First-principles data

## hydroxylated SiO2(101) in the α-cristobalite phase with 4.9 single (Q³) silanol sites per nm², 1.63 nm² of surface per supercell
r²SCAN+rVV10 results
slab highest occupied molecular orbital (HOMO) energy, E − E_vac: -8.31 eV
conduction band minimum of the slab relative to vacuum: -1.59 eV